HSEsol gives rhombohedral InHgPSe (R3m, no. 160) a theoretical band gap of 0.49 eV.
DFT (r2SCAN) gives Li2CsICl2 (I-42m) an average volume per atom of 29.5 Å³ per atom.
DFT (r2SCAN) gives triclinic AuPd3Lu (P1, no. 1) an average volume per atom of 17.0 Å³ per atom.
r2SCAN-L gives orthorhombic Al4GaPAs4 (Imm2, no. 44) an average volume per atom of 22.3 Å³ per atom.
r2SCAN+D3(BJ) predicts that triclinic C8H10N2O6 (P1, no. 1) (uniaxial [100] strain of +2.4%, laterally clamped) has an average nearest-neighbor distance of 1.100 Å, a minimum first-shell coordination distance d_min of H of 0.977 Å and a longest H bond length in the first coordination shell of 1.097 Å.
HSE06+BSE predicts that monoclinic ZnTa2O6 (zinc tantalate) (C2, no. 5) (-2.4% biaxial strain parallel to (001)) has an E_B of the lowest-lying direct exciton of 0.701 eV, a spectral position of the lowest-energy bright exciton of 5.264 eV and a real part of the complex refractive index at 589 nm with excitonic effects of 2.155.
r2SCAN+D3(BJ) gives rhombohedral InSbSeTe2 (R3m, no. 160) an average volume per atom of 30.1 Å³ per atom.
N12 predicts that tetragonal Cd3Hf5 (P4/mmm, no. 123) has an enthalpy of formation of -0.06 eV per atom.
DFT (PBEsol) gives trigonal PbSrTeO6 (P312, no. 149) an average volume per atom of 15.3 Å³ per atom.
r2SCAN-L gives Sn2Hg3Se2Te3 (C2/m) (remark: doubtful: it includes the strain energy of another functional's geometry) an enthalpy of formation of -0.16 eV per atom.
mBEEF predicts that Sr2RuMnO6 (P4/mbm) (remark: doubtful: it includes the strain energy of another functional's geometry) has an enthalpy of formation of -2.32 eV per atom.
DFT (PBEsol) gives monoclinic Pt5Co2Fe (Cm, no. 8) a magnetization M of 1.05 Bohr magnetons per atom.
MACE-MPA-0 (machine-learned potential) gives orthorhombic CuRu3 (Pmm2, no. 25) an enthalpy of formation of 0.22 eV per atom.
r2SCAN+D3(BJ) predicts that triclinic C4H10Br2CuN10 (P-1, no. 2) (P = 2 GPa) has a largest local spin magnetic moment μ_spin of 0.585 μB.
DFT (PBEsol) predicts that Zr4NO (Cmmm) has an electronic density of states near the Fermi level (within about 0.4 eV) of 0.493 states/eV per atom and a total energy with respect to the I41md-ordered phase of -4.808 meV atom⁻¹.
DFT (PBEsol) predicts that orthorhombic ZnBeSeTe (Pmm2, no. 25) (-3% (010) biaxial strain, out-of-plane dimension fixed) (remark: doubtful) has an ε_s of 9.5.
SCAN0 gives TlGaSSe (P63mc) a theoretical band gap of 1.76 eV.
MACE-MPA-0 (machine-learned potential) gives NbMoC2 (P-6m2) an enthalpy of formation of -0.17 eV per atom.
HLE16 predicts that monoclinic GaTl2Cs3O6 (C2/m, no. 12) (remark: doubtful) has a harmonic mean of the directional hole effective masses of 2.289 m₀.
hybrid DFT (HSE06) gives tetragonal Bi2Mg4N (I4/mmm, no. 139) an average volume per atom of 20.2 Å³ per atom.
DFT (PBEsol) gives tetragonal Ag2Au4Y (I4/mmm, no. 139) an average volume per atom of 18.7 Å³ per atom.
rSCAN gives monoclinic Pt3CrSe8 (C2/m, no. 12) an electronic density of states near the Fermi level (within about 0.4 eV) of 0.227 states/eV per atom, a spin polarisation in the vicinity of the Fermi level of 11.24 % and a largest local spin magnetic moment μ_spin of 3.025 μB.
DFT (r2SCAN) predicts that trigonal Gd2S2Te (P-3m1, no. 164) has an average volume per atom of 27.2 Å³ per atom.
r2SCAN+D3(BJ) predicts that trigonal Bi4InSe7 (P-3m1, no. 164) (-1% biaxial strain parallel to (0001)) has an average volume per atom of 28.1 Å³ per atom.
hybrid DFT (HSE06) predicts that rhombohedral Cd3Sn2S3Se2 (R3m, no. 160) has an average volume per atom of 30.0 Å³ per atom.
OFR2 predicts that trigonal ZrHfSe2Te2 (P-3m1, no. 164) has a theoretical band gap of 0.00 eV.
DFT (r2SCAN) gives monoclinic Hg2PdK2Cl8 (C2/m, no. 12) (+3% biaxial strain parallel to (100)) an average volume per atom of 28.2 Å³ per atom.
HSEsol gives Sc5InN6 (P4/mmm) (-3% biaxial strain in the (001) plane, other dimensions held) a theoretical lowest direct band-gap energy E_dir of 0.973 eV.
DFT (PBEsol) gives tetragonal CdPb2H6 (I4/mmm, no. 139) an enthalpy of formation of 0.39 eV per atom.
BEEF-vdW predicts that chalcopyrite AgAlS2 (I-42d) (+1% biaxial strain in the (100) plane) has a theoretical band gap of 2.01 eV. When unstrained AgAlS2 (chalcopyrite, I-42d) is measured, the band gap is 3.13 eV.
DFT (PBEsol) predicts that rhombohedral Al6BAs7 (R3m, no. 160) (+1.5% biaxial strain parallel to (0001)) has a strain energy E_s of 4.673 meV atom⁻¹ and an avg. in-plane stress (+ = tension) of 2.265 GPa.
SevenNet-l3i5 (machine-learned potential) predicts that tetragonal Pd9VTa2 (P4/mmm, no. 123) has a C44 of 71.42 GPa, a Poisson's ratio (Hill) of 0.351, a longitudinal sound velocity v_l (polycrystalline) of 4.593 km s⁻¹, a transverse wave speed c_T in a polycrystalline solid of 2.201 km s⁻¹ and an elastic Debye temperature θ_D of 296.5 K.